Calculated properties

Task: estimate the revTPSS result for trigonal ordered Mg0.5Zn0.5Se (space group P3m1) (-1.5% biaxial strain in the (0001) plane).
Answer: mean electron effective mass 0.15 m_e

Task: estimate the DFT (PBEsol) result for α-B (space group R-3m) (-2% biaxial strain in the (0001) plane) (remark: doubtful).
Answer: mean electron effective mass 1.01 m_e
In experiments on unstrained B (β-rhombohedral, R-3m), the electron mass is 4.5 m_e.

Task: estimate the DFT (PBE) result for 2H-AlP.
Answer: mean electron effective mass 0.32 m_e

Task: estimate the DFT (PBEsol) result for cubic Li2S.
Answer: mean electron effective mass 0.39 m_e